Calculated properties

When Mg4Au4Cd3Ga (space group P-43m, #215) is calculated with MACE-MPA-0 (machine-learned potential), the heat of formation is -0.35 eV atom⁻¹. When FeCo4Pd (space group P2/m) is calculated with DFT-PBEsol, the heat of formation is 0.06 eV atom⁻¹. When PdInSn (space group Ima2, #46) is calculated with PET-OMat-S (machine-learned potential), the heat of formation is -0.39 eV atom⁻¹. When YSc2InN4 (space group I4/mmm) is calculated with DFT-PBEsol, the heat of formation is -1.40 eV atom⁻¹. When KAlS2 (space group R-3m, #166) is calculated with SOGGA, the heat of formation is -1.17 eV atom⁻¹. When HfMnCu3Zn (space group R3m, #160) is calculated with MACE-MPA-0 (machine-learned potential) (remark: not the ground state), the heat of formation is -0.06 eV atom⁻¹. When RhGe2 (space group I4/mcm) is calculated with DFT-r2SCAN, the heat of formation is -0.25 eV atom⁻¹. We ran DFT-r2SCAN on MgGeF6 (space group Fm-3m, #225) and found that its heat of formation is -3.13 eV atom⁻¹. We ran DFT-HSE06 on SrZnPtO4 (space group P2/m, #10) and found that its heat of formation is -1.50 eV atom⁻¹. When LaInOSe2 (space group P4/nmm) is calculated with DFT-PBEsol, the heat of formation is -1.82 eV atom⁻¹. When Sn3Si4 (space group R-3m) is calculated with PET-MAD-S 1.6 (machine-learned potential), the heat of formation is 0.16 eV atom⁻¹. We ran DFT-HSE06 on MoAg2Cu (space group I4/mmm, #139) and found that its heat of formation is 0.81 eV atom⁻¹. When ZnIn2SnSb4 (space group I-42m, #121) is calculated with PBEsol+D3(BJ), the heat of formation is 0.03 eV atom⁻¹. We ran DFT-r2SCAN on LuWO4 (space group Cmmm, #65) and found that its heat of formation is -2.82 eV atom⁻¹. We ran DFT-r2SCAN on Sr6Al4AsP7 (space group P1, #1) and found that its heat of formation is -1.20 eV atom⁻¹. When NbMoCu (space group P4/nmm, #129) is calculated with DFT-HSE06, the heat of formation is 0.08 eV atom⁻¹. We ran vdW-DF3-opt2 on CuMg3Zn2 (space group Amm2) and found that its heat of formation is -0.08 eV atom⁻¹. When Al2AsP (space group C222, #21) is calculated with DFT-PBEsol, the heat of formation is -0.51 eV atom⁻¹. We ran PET-MAD-S 1.6 (machine-learned potential) on BaMgAsCl (space group P4/nmm, #129) and found that its heat of formation is -1.78 eV atom⁻¹. We ran WC on Nb2RhSi2 (space group P4/mbm, #127) (remark: doubtful: it includes the strain energy of another functional's geometry) and found that its heat of formation is -0.72 eV atom⁻¹. When NbTiAl10 (space group P312, #149) is calculated with DFT-HSE06, the heat of formation is -0.22 eV atom⁻¹. We ran MS-PBEl on Pt9Cd2In (space group P-3m1) and found that its heat of formation is -0.22 eV atom⁻¹. We ran DFT-PBEsol on ScGaY2N4 (space group Cmmm) and found that its heat of formation is -1.31 eV atom⁻¹. We ran DFT-r2SCAN on W2SeSO8 (space group Cm) and found that its heat of formation is -1.42 eV atom⁻¹. We ran vdW-DF on LiYRhSb (space group F-43m, #216) and found that its heat of formation is -0.79 eV atom⁻¹. We ran TM on WRh3 (space group P63/mmc, #194) and found that its heat of formation is -0.27 eV atom⁻¹. When NaRuF6 (space group P312, #149) is calculated with DFT-PBEsol, the heat of formation is -2.08 eV atom⁻¹. When V2SiSb3 (space group P-4m2) is calculated with SevenNet-l3i5 (machine-learned potential), the heat of formation is -0.02 eV atom⁻¹. When Mn2FeSn (space group F-43m, #216) is calculated with DFT-PBEsol (remark: doubtful), the heat of formation is 0.08 eV atom⁻¹. When SrGeSn2O6 (space group Imm2, #44) is calculated with DFT (LDA) (remark: doubtful: it includes the strain energy of another functional's geometry), the heat of formation is -2.12 eV atom⁻¹. We ran DFT-HSE06 on PtPd2In (space group P4/mmm, #123) and found that its heat of formation is -0.58 eV atom⁻¹. When YScSn (space group P4/nmm, #129) is calculated with MACE-MPA-0 (machine-learned potential), the heat of formation is -0.65 eV atom⁻¹.